Simulation summary

r2SCAN on r2SCAN+rVV10 geometries predicts that the reaction Si-O + HCl → Si-Cl + H-O of one molecule with one Si-O bond in densified amorphous SiO2 (at one 1.65 Å bond picked for a low transition state, with the attacked Si bonded to 4 O, and the leaving O to 2 Si at an angle of 116° to the bond) (remark: barely checked against measurements; the glass is a bond-switching model; probably about 0.2 eV too low, to judge by coupled cluster on molecules) has a saddle-point energy (isolated molecule + pristine glass taken as zero) of 1.04 eV and an energy barrier relative to the most stable pre-reaction complex at the bond of 1.17 eV. r²SCAN predicts that a selenium atom occupying an oxygen lattice site (SeO) in inverse spinel Zn2SnO4 in P4_122, No. 91 (occupying Wyckoff position 8d, a site with 3 Zn and 1 Sn contacts averaging 2.04 Å) has a number of singly occupied orbitals in the +4 charge state of 0.0, a number of singly occupied orbitals in the +2 charge state of 0.0, a number of singly occupied orbitals in the +1 charge state of 1, a number of singly occupied orbitals in the 0 charge state of 0.0 and an on-site magnetic moment of Se in the +1 charge state, integrated over the PAW sphere of 0.38 Bohr magnetons. HSE06 ΔSCF on r2SCAN+rVV10 geometries predicts that a Cl atom (bonded to Mo, and to 2 Zn of the surface) of intact adsorbed MoO2Cl2 on fluorinated wurtzite ZnO(10-10), with 11.9 F per nm² (coverage 0.75 per nm²) (remark: its lab check passed, but had no case like this; the surface is metastable, as it has a lower form; partly dissociated, with a bond stretched by over 18%; at best metastable, as a reacted form is lower; a bond of the surface opens) has a binding energy E_b of the chlorine 2p3/2 level with respect to the vacuum level of the surface without adsorbates (calibrated to one measured line) of 205.30 eV. r²SCAN predicts that a free-standing 1.07 nm diameter [110] nanowire of AuAl2 in Fm-3m (21 atoms per repeat, as Al14Au7) has a broken-bond fraction of the ideal bulk-truncated structure (bulk bonds ≤ 3.12 Å) of 26 % and a fraction of undercoordinated atoms in the ideal bulk-cut structure of 76 %. HSE06 ΔSCF on r2SCAN+rVV10 geometries predicts that a Cl atom (in Cl3Si; bonded to Si, and to Hf of the surface; Cl-Si 2.15 Å, Cl-surface Hf 2.93 Å) of the adsorbed product of the step SiCl3* → SiCl2* + Cl* (earlier: Si2Cl6 dissociates at its bond to SiCl3; SiCl3 = trichlorosilyl) on clean (-111)-oriented monoclinic HfO2 surface (adsorbate coverage of 0.76 per nm²) (remark: its lab check passed, but had no case like this; the product may have lower forms) has a binding energy E_b of the chlorine 2p3/2 level with respect to the vacuum level of the surface without adsorbates (calibrated to one measured line) of 204.22 eV. HSE06 gives a gold–tin defect pair (AuSi–SnSi) in Si (charge +1, spin 1, about C3v symmetry, nucleus: Si with 3 Si at 2.34 to 2.36 Å and 1 Au at 2.42 Å, 2.42 Å from the atom with the most spin, mean of 3 alike) (remark: the ground state is unsure; the isotropic part lacks core polarization) an isotropic ²⁹Si hyperfine parameter A_iso of -32.1 MHz and an anisotropic part b of the silicon-29 hyperfine interaction (where A∥ = a + 2b) of -15.4 MHz. r2SCAN+rVV10 predicts that the band of the O-H stretch of hydrogen-bonded OH bonded to two Al (the higher in wavenumber of 2 such; one mode per cell) at the reacting site after the step O-SiMe3* + ZnEt2 → O-ZnEt* + SiMe3Et (earlier: SiMe3(NMe2) binds at O-H and loses NMe2 as HNMe2) on (0001)-oriented α-Al2O3 with a hydroxylated surface (15.3 bridging OH sites/nm²) (cell area 1.4 nm²) (remark: the product may have lower forms) has an average bond length for the stretching mode of 0.963 Å, a Cartesian interatomic force constant along the bond of 47.2 eV/Å² and a hydrogen-bonded H···O separation of 2.00 Å. PBEsol on r2SCAN geometries predicts that vacancy-mediated tin diffusion in hexagonal WC in P-6m2, No. 187 (substituting for C, as a complex with a vacant C site) (remark: the same calculation in r2SCAN missed its lab check; an upper bound) has an activation energy of diffusion at a fixed vacancy concentration of 3.29 eV. G0W0@ωB97X-D3(BJ)//ωB97X-D3(BJ) predicts that gaseous GaBr3(OMe2) (name: tribromo(dimethyl ether)gallium) (remark: not checked against measurements) has an electron binding energy of occupied level 14, numbered downward from the highest with degenerate levels taken together of 18.4 eV, an electron binding energy of occupied level 15, numbered downward from the highest with degenerate levels taken together of 22.9 eV, an electron binding energy of occupied level 16, numbered downward from the highest with degenerate levels taken together of 23.5 eV, an electron binding energy of occupied level 17, numbered downward from the highest with degenerate levels taken together of 24.0 eV, an electron binding energy of occupied level 18, numbered downward from the highest with degenerate levels taken together of 24.8 eV and an electron binding energy of occupied level 19, numbered downward from the highest with degenerate levels taken together of 27.2 eV. harmonic transition-state theory on RPBE//rev-vdW-DF2 predicts that H2(ad) → 2 H(ad) on the dmpd-precovered Ru(10-15) surface, 1.8 dmpd per nm² (1.69 nm² cell, dmpd: 2,4-dimethylpentadienyl) (remark: an adsorbed state may be short-lived; it may split as it lands) has a log10 of the rate constant of the forward reaction in s⁻¹ at 200 °C of 13.0, a log10 of the rate constant of the forward reaction in s⁻¹ at 300 °C of 13.0 and a log10 of the rate constant of the forward reaction in s⁻¹ at 400 °C of 13.0. r2SCAN on r2SCAN+rVV10 geometries gives an O atom (bonded to Ru) of intact adsorbed RuO4 on uncovered (111) face of aluminum (adsorbate coverage of 0.91 per nm²) (remark: at best metastable, as a reacted form is lower) an O Bader charge (ground state) of -0.66 e. ωB97M-V/C-PCM//B3LYP-D4 gives the scission of the Si-N bond of SiF3-N(SiH3)2 (a Si3N4 model cluster) by HF2⁻ in aqueous solution (extra explicit waters: 2, etchant: 1 M, mechanism: associative, path: alternative to the lowest found) (remark: this method missed its lab check; ωB97M-V's Si-N barriers are far below those from measured etch rates) a largest free energy barrier at 25 °C measured from the reactants or any preceding minimum of 44.4 kJ/mol.